{"formula": "tetragonal GeO2", "case": "substitutional Ni on the Ge site, charge -2, S = 1, approximately D2h symmetry", "xc": "PBEsol on HSE06 geometries", "combined contribution of all germanium atoms to the net spin magnetisation [electrons]": 0.05, "combined contribution of all nickel atoms to the net spin magnetisation [electrons]": 1.55, "combined contribution of all oxygen atoms to the net spin magnetisation [electrons]": 0.40}